| compound | symmetry | system | theory | remark | result |
|---|---|---|---|---|---|
| amorphous InGaZnO4 of low density (5.24 g/cm³) | - | O atom (bonded to 2 In and 1 Zn at 1.95 to 2.07 Å), defect-free, quenched sample 6 | HSE06 on r2SCAN geometries | such values missed their lab check; a learned potential made the glass | quadrupole coupling C_Q of ¹⁷O 4.52 MHz |
| α-As2Te3 | C2/m | Sb on As's site, on the 4i site with 3 Te neighbours at a mean 2.67 Å | r2SCAN+rVV10 with HSE06 band edges | this method missed its lab check | only stable charge 0.00 e |
| monoclinic zirconium oxide | P2_1/c, monoclinic | Zn incorporated on the Zr sublattice, charge -2, no free-carrier scattering, 1e20 defects/cm³, averaged over directions | PBEsol (partly with r2SCAN force constants) + T-matrix and Boltzmann transport | the same calculation in r2SCAN missed its lab check on dopants that give free carriers; the defect's scattering is probably a little low; the host's anharmonic force constants fit less well than usual | lattice thermal conductivity at 300 K (with only the defect's force-constant change) 8.18 W/(m K) |
| amorphous SiO2 with 1.4 free OH per nm² | - | etch step (*O)SiF3 + HF(g) → *OH + SiF4(g) (HF breaking the last Si-O back bond; once the site has reacted with 2 HF), at the Si that starts bonded to F at 1.56, F at 1.57, F at 1.58 and O at 1.59 Å, whose 1.59 Å bond breaks, 1.45 nm² cell | RPBE//r2SCAN+rVV10 | not checked against measurements; one patch of a glass that a learned potential made; one site of one small amorphous model; the surface is metastable, as it has a lower form | adsorption energy before reaction (negative if bound) 0.04 eV; reaction energy (from the separated reactants to the separated products) -0.30 eV; reaction energy (from the separated reactants to the separated products, at the best site found) -0.47 eV; reaction energy (from the separated reactants to the adsorbed products, before desorption) 0.08 eV; desorption energy of the gaseous product -0.38 eV |